Within PBEsol, the (010) surface of cotunnite (PbCl2) (Pnma) (6.7 Å film) is found to have an EA of 4.54 eV.